r²SCAN+rVV10 predicts that the ligand transfer F* + Hacac → acac* + HF, which hands acac to the added Zr atom (originally bonded to 6 F) on β-ZrF4(100) decorated with a single ZrF4 unit (1.54 nm² slab cell) (remark: the saddle may be that of another motion) has an O-Zr separation at the saddle point (bond formed in the reaction) of 2.07 Å, a H-F separation at the saddle point (bond formed in the reaction) of 0.93 Å, a H-O separation at the saddle point (bond broken in the reaction) of 2.35 Å, a F-Zr separation at the saddle point (bond broken in the reaction) of 2.43 Å and an ω_imag at the TS, lower bound on its absolute value of 334 cm⁻¹.